rhombohedral zinc indium telluride (No. 160) | LDA+U | theoretical band-gap energy: 0.2 eV [expt.: ZnIn2Te4 (phase not stated): band gap = 1.35 eV (300 K, indirect, unpolarized reflection)]
CsLiCdSe2 (I-4m2), on the lattice of CsLiCdS2 | hybrid DFT (HSE06) | theoretical band-gap energy: 2.9 eV
GaAl4N5 (I4/m), +1.5% uniaxial strain along [001], other dimensions held | DD-r2SCANH | theoretical band-gap energy: 5.2 eV
monoclinic SrC2N2Se2 (No. 15) | DD-RSH-CAM | theoretical band-gap energy: 5.7 eV
stannite-type AZTS | hybrid DFT (HSE06) | theoretical band-gap energy: 1.4 eV
orthorhombic Ti4Zr4Bi3Sb (No. 38) | DFT-PBEsol | theoretical band-gap energy: 0.0 eV
hexagonal Mn3SnGe2 (No. 191) | vdW-DF-C09 | theoretical band-gap energy: 0.0 eV
tetragonal Sn4CdSe5 (No. 87) | hybrid DFT (HSE06) | theoretical band-gap energy: 0.2 eV
HfTaNbC3 (P-3m1) | hybrid DFT (HSE06) | theoretical band-gap energy: 0.0 eV
MgMnNi4Au2N2 (I4/mmm) | WC (remark: not the ground state) | theoretical band-gap energy: 0.0 eV
rhombohedral Y4InAl2N7 (No. 160) | DFT (r2SCAN) | theoretical band-gap energy: 1.3 eV
monoclinic Ag2In2SeS3 (No. 5) | SCAN | theoretical band-gap energy: 0.7 eV
BaCuPF (P4/nmm), on the lattice of BaMnPF | HISS | theoretical band-gap energy: 0.0 eV
Li2TlAsI6 (R-3) | hybrid DFT (HSE06) | theoretical band-gap energy: 2.6 eV
MgCd2PbSSe3 (Pm), on the lattice of MgCd2HgSSe3 | DFT (r2SCAN) | theoretical band-gap energy: 0.7 eV
BeZnTe2 (P3m1), -2.25% biaxial strain in the (0001) plane | WC | theoretical band-gap energy: 1.5 eV
D022 TaAl3 (I4/mmm), +2% biaxial strain in the (001) plane | hybrid DFT (HSE06) | theoretical band-gap energy: 0.0 eV [expt.: unstrained TaAl3 (I4/mmm): band gap = 0 eV (metallic, no gap)]
monoclinic Mo3S4SeTe (No. 8) | HSE06+D3(BJ) | theoretical band-gap energy: 1.3 eV
cubic Y3TiO (No. 221), in the unit cell of Y3ZrO | LAK | theoretical band-gap energy: 0.0 eV
monoclinic yttrium dicarbide (No. 12) | HSE12+SOC | theoretical band-gap energy: 0.0 eV [expt.: YC2 (CaC2 type (C11a), body-centred tetragonal, I4/mmm): band gap = 0 eV (a metal, no gap)]
cubic trilithium phosphide (No. 223) | sX-LDA | theoretical band-gap energy: 1.3 eV
trigonal Sn6STe5 (No. 164), -1.5% isotropic strain within the (10-10) plane | hybrid DFT (HSE06) | theoretical band-gap energy: 0.0 eV
Ag4CuAu3Bi4 (I-42m), on the lattice of Ag4CuAu3Sb4 | HISS | theoretical band-gap energy: 0.0 eV
monoclinic ZnHfS2O (No. 9) | vdW-DF3-opt2 | theoretical band-gap energy: 1.3 eV